Within rev-vdW-DF2, transfer of an H atom from adsorbed Mo((CH3)3CN)2(N(CH3)2)2 to the Mo(110) surface, giving Mo((CH3)3CN)2(CH3NCH2)(N(CH3)2)* + H*, with 14.3 Si atoms per nm² already adsorbed (slab area 1.75 × 10⁻¹⁴ cm² per cell) (remark: this method puts whole depositions too far uphill; an adsorbed state may be short-lived; the surface itself rearranges) is found to have a reaction energy (each species adsorbed separately) of -0.36 eV.
Within optB88-vdW//rev-vdW-DF2, the reaction SiH3Cl* → SiH2Cl* + H* on Si-terminated NiSi2(111) precovered with 5.2 CH2CHCH2 per nm² (slab area 1.15 × 10⁻¹⁴ cm² per cell) (remark: not checked against measurements; the surface itself rearranges; the layer has a lower arrangement that the search missed; the search may have missed a lower arrangement of the layer) is found to have a reaction energy (each species adsorbed separately) of -0.59 eV.
the NiCl2* + Al* → AlCl* + NiCl* step on the (111) surface of Ni was studied in r2SCAN+rVV10//rev-vdW-DF2 (remark: this method puts whole depositions too far uphill), where its reaction energy (each species adsorbed separately) equals -0.39 eV.
the reaction CF3CHO* → CF3CO* + H* on Ir(111) precovered with 3.9 N per nm² (1.03 nm² cell) was studied in RPBE//rev-vdW-DF2 (remark: not checked against measurements), where its reaction energy (each species adsorbed separately) equals -0.56 eV.
The reaction Si-O + H2S → Si-SH + H-O of one molecule with one Si-O bond in porous organosilicate glass (SiCOH) with two methyl groups to three Si (modelled as Si27C18O45H54) (at one 1.61 Å bond picked as typical, with the attacked Si bonded to 4 O, and the leaving O to 2 Si at an angle of 149° to the bond) was studied in r2SCAN on r2SCAN+rVV10 geometries (remark: the same calculation in r2SCAN+rVV10 missed its lab check on reaction energies; the glass is a bond-switching model), where its reaction energy (from the free gas and the empty glass, negative if favourable) equals 1.29 eV.
The reaction AlMe3 → AlMe2* + Me* (dissociative adsorption) on bare β-Si3N4(0001) (simulation box cross-sectional area: 1.50 nm2) was studied in r2SCAN+rVV10 (remark: not checked against measurements; other bonds change too), where its reaction energy (from the separated reactants to the product) equals -6.11 eV.
Within RPBE//rev-vdW-DF2, the bond-scission step SiH3N(C(CH3)(NCH3))(CH3)* -> SiH2N(C(CH3)(NCH3))(CH3)* + H* on Ni/Si-terminated NiSi(010) in the b < a < c axis setting (remark: not checked against measurements) is found to have a reaction energy (each species adsorbed separately) of -0.52 eV.
The reaction Si-O + HCl → Si-Cl + H-O of one molecule with one Si-O bond in amorphous Hf2Si2O5N2 (mean over 3 typical bonds) was studied in PBE0-D3(BJ) on r2SCAN+rVV10 geometries (remark: the same calculation in r2SCAN+rVV10 missed its lab check on reaction energies; a learned potential made the glass; the search is unsure in glasses with a metal; many such bonds gave no path; at some sites the attacked bond doesn't fully break), where its reaction energy (from the free gas and the empty glass, negative if favourable) equals 1.99 eV.
Within rev-vdW-DF2, AlClI3* → AlI3* + Cl* on Al/Cu-terminated θ-CuAl2(101) (remark: this method puts whole depositions too far uphill) is found to have a reaction energy (each species adsorbed separately) of -0.63 eV.
Within optB88-vdW//rev-vdW-DF2, Al(N(CH3)2)3* + RuCl2(CO)3* → Al(N(CH3)2)3Cl* + RuCl(CO)3* on the Al/Ru-terminated RuAl(110) surface (remark: this method puts whole depositions too far uphill) is found to have a reaction energy (each species adsorbed separately) of -0.47 eV.
Within rev-vdW-DF2, cyclo[C(CH2)CHCHCHCH]* splitting into cyclo[C(CH)CHCHCHCH]* and H* on Si-terminated HfSi(210) (lattice axes b < c < a) (remark: not checked against measurements) is found to have a reaction energy (each species adsorbed separately) of 0.43 eV.
H2O* dissociation to OH* and H* on Rh(211) with 1.7 preadsorbed methylcyclopentadienyl groups per nm² (slab area 1.78 × 10⁻¹⁴ cm² per cell) was studied in r2SCAN+rVV10//rev-vdW-DF2 (remark: not checked against measurements; the layer rearranges into a lower form than its reference; the layer has a lower arrangement that the search missed; the slab's lower magnetic state isn't used), where its reaction energy (each species adsorbed separately) equals -0.79 eV.
the reaction CH3N(CH3)CHC(CH3)O* → N(CH3)2* + CH3C(CH)O* on Al/Cu-terminated η2-CuAl(001) (axes b < c < a) was studied in r2SCAN+rVV10//rev-vdW-DF2 (remark: not checked against measurements), where its reaction energy (each species adsorbed separately) equals -0.54 eV.
the reaction Ru(EtCp)(dmpd)* + O* → Ru(dmpd)* + cyclo[C(CH2CH3)CHCH(O)CHCH]* on Ru(10-11) (dmpd: 2,4-dimethylpentadienyl) was studied in r2SCAN+rVV10//rev-vdW-DF2 (remark: this method puts whole depositions too far uphill), where its reaction energy (each species adsorbed separately) equals -2.41 eV.
The reaction PH2* + H* → PH* + H2(g) (elimination from an adsorbed fragment; the group's H leaves with the other site's H) at neighbouring atoms of two dimers in one row (Ge-PH2 and Ge-H) on Ge(001)-(2×1) with all other surface sites capped by H (slab model with a 2.56 nm² lateral cell) was studied in r2SCAN+rVV10 (remark: not checked against measurements), where its reaction energy (to the separated products, at the best site found) equals 1.35 eV.
H elimination from adsorbed cyclo[CH2CH2CH2CH2CH] to cyclo[CH2CH2CH2CHCH]* and H* on the C54-TiSi2(131) surface terminated by both Si and Ti (axes a < b < c) was studied in RPBE//rev-vdW-DF2 (remark: not checked against measurements), where its reaction energy (each species adsorbed separately) equals 0.24 eV.